First-principles data

crystal; case; method; remark; (+3/+1) charge transition level above the VBM of amorphous Al₂O₃ [eV]
O vacancy with added H near the amorphous Al₂O₃/amorphous SiO₂ interface; z = 2.6 Å into amorphous Al₂O₃, with z = 0 at interface 1; DFT (r2SCAN); "one site in one model; the passivant doesn't stay bonded at the defect; includes a wider rearrangement of the stack; its depth differs with its charge; the same calculation in HSE06 missed its lab check"; 1.74